formula  theory  calculated band gap [eV]
sophiite (Zn2(SeO3)Cl2)  r2SCAN+rVV10  4.6